formula  symmetry  method  remark  result
Cu5Si (copper silicide)  Cmmm  DFT-r2SCAN  -  elastic constant C11 213 GPa; elastic constant C12 159 GPa; elastic constant C13 121 GPa; elastic constant C22 188 GPa; elastic constant C23 159 GPa; elastic constant C33 211 GPa
CaSn2S5 (calcium tin sulfide)  Pmmn  r2SCAN+rVV10  elastically unstable  elastic constant C11 92.0 GPa; elastic constant C12 14.6 GPa; elastic constant C13 10.4 GPa; elastic constant C22 26.1 GPa; elastic constant C23 4.0 GPa; elastic constant C33 48.8 GPa
TiTa3Nb2 intermetallic  Cmmm  DFT-r2SCAN  -  elastic constant C44 42.9 GPa; elastic constant C55 44.4 GPa; elastic constant C66 41.3 GPa
Ca2GaSn2 intermetallic  C2/m  DFT-r2SCAN  -  elastic constant C46 -12.0 GPa
NbV3Mo intermetallic  C2/m  DFT-r2SCAN  -  elastic constant C44 50.1 GPa; elastic constant C55 69.1 GPa; elastic constant C66 44.9 GPa; elastic constant C15 7.3 GPa; elastic constant C25 -18.0 GPa; elastic constant C35 6.2 GPa
Ta3S5 (tantalum sulfide)  P1  DFT-r2SCAN  -  elastic constant C45 -1.0 GPa; elastic constant C46 -0.6 GPa; elastic constant C56 10.6 GPa
CuZnAuO4  Imma  DFT-r2SCAN  -  elastic constant C44 20.8 GPa; elastic constant C55 7.3 GPa; elastic constant C66 22.0 GPa
Ta5NiRu6  Immm  DFT-r2SCAN  -  elastic constant C44 111 GPa; elastic constant C55 111 GPa; elastic constant C66 105 GPa
LiO3 (lithium oxide)  Imm2  DFT-r2SCAN  -  elastic constant C11 59.5 GPa; elastic constant C12 15.4 GPa; elastic constant C13 19.6 GPa; elastic constant C22 179 GPa; elastic constant C23 30.6 GPa; elastic constant C33 71.6 GPa
CrCoIr2 intermetallic  Pmmn  DFT-r2SCAN  -  elastic constant C44 150 GPa; elastic constant C55 81.2 GPa; elastic constant C66 144 GPa
Ti2Te (titanium telluride)  C2/m  DFT-r2SCAN  -  elastic constant C46 -2.2 GPa
La2Zn2Ga intermetallic  C2/m  DFT-r2SCAN  -  elastic constant C44 43.4 GPa; elastic constant C55 12.5 GPa; elastic constant C66 25.0 GPa; elastic constant C15 -3.5 GPa; elastic constant C25 2.2 GPa; elastic constant C35 2.1 GPa
Sr2MnRh4Sn3 intermetallic  P-4m2  DFT-r2SCAN  -  elastic constant C11 137 GPa; elastic constant C12 68.9 GPa; elastic constant C13 85.6 GPa; elastic constant C33 136 GPa; elastic constant C44 34.6 GPa; elastic constant C66 39.2 GPa
Y4Pd3Ga intermetallic  Pmm2  DFT-r2SCAN  -  elastic constant C44 36.0 GPa; elastic constant C55 16.5 GPa; elastic constant C66 42.5 GPa
CdPdPt2O6 (cadmium palladium platinum oxide)  Cmmm  DFT-r2SCAN  -  elastic constant C44 37.0 GPa; elastic constant C55 55.5 GPa; elastic constant C66 104 GPa
ordered BaTe0.75Se0.25  Pmmm  r2SCAN+rVV10  -  elastic constant C11 59.1 GPa; elastic constant C12 9.7 GPa; elastic constant C13 33.5 GPa; elastic constant C22 82.1 GPa; elastic constant C23 9.8 GPa; elastic constant C33 59.3 GPa